First-principles data

amorphous HfO2 with 6.7 OH per nm², surface Hf atom (bonded to 6 O, and to N of the adsorbate; 3.2 Å below the adsorbate-free surface's top heavy atom) beside intact adsorbed trimethyl(pyrrolidino)silane, coverage 0.84 per nm²; r2SCAN on r2SCAN+rVV10 geometries (remark: one small patch, and a learned potential made the glass); Bader effective charge of hafnium in the ground state 2.62 e; Bader charge of Hf with the core hole (hole charge included) 2.75 e